Compound & Symmetry & Case & experimental value & Theory & Remark & Ionization potential [eV] \\
\hline
clausthalite (lead selenide) & - & (001)-oriented surface, 12.2 Å thick & - & PBE & - & 4.3 \\
antifluorite Mg2Ge & Fm-3m & (111) surface, 11.0 Å film & - & PBEsol & - & 3.3 \\
WSSe & - & two-dimensional crystal & - & revPBE & doubtful & 5.7 \\
SnGeO4 & Cmmm & (010) surface, 9.8 Å film & - & BLYP & - & 6.9 \\
silicon-I(111) & - & H-passivated thin film, t = 12.6 Å & - & HSEsol & - & 5.2 \\
orthorhombic CsAgCl2(001) & - & 5.8 Å thick & - & PBE+D4 & - & 5.5 \\
cubic K2SiF6 & Fm-3m & (110) surface, 11.4 Å film & - & r²SCAN & - & 8.7 \\
rutile germania(100) & P42/mnm & 6.6 Å thick & - & revPBE+D3(BJ) & - & 8.3 \\
tetragonal bismuth oxide bromide & P4/nmm & two-dimensional crystal, 1-layer-thick film & BiOBr (P4/nmm): ionisation energy = 5.94 eV (as-prepared powder, UPS) & PBEsol+D3 & - & 7.1 \\
MgZnO2 & P3m1 & (11-20) surface, 4.9 Å film & - & PBEsol & - & 5.7 \\
GeSiO4 & Cmmm & (100) surface, 15.2 Å film & - & PBEsol+D3 & - & 8.0 \\
Sb2Se2Te & - & two-dimensional crystal & - & MS2 & - & 5.6 \\